Simulation summary

Crystal; Space group; Functional; Remark; Result
PdAuCa2; #225; HSE06; -; N(E) within ~0.2 eV of EF 0.338 states/eV per atom
CoW3; #223; PBEsol; -; "N(E) within ~0.2 eV of EF 1.173 states/eV per atom; spin polarization near EF -21.71 %; maximum spin magnetic moment on a single atom 0.869 μB"
InLa3S; #221; r2SCAN; -; N(E) within ~0.2 eV of EF 0.585 states/eV per atom
VNiInBr6; #149; PBEsol; not the ground state; "N(E) within ~0.2 eV of EF 0.715 states/eV per atom; spin polarization near EF 63.54 %; shear modulus (VRH average) 11.13 GPa; Young's modulus (Voigt–Reuss–Hill average) 27.52 GPa; elastic stiffness c11 50.15 GPa; elastic stiffness c12 19.10 GPa"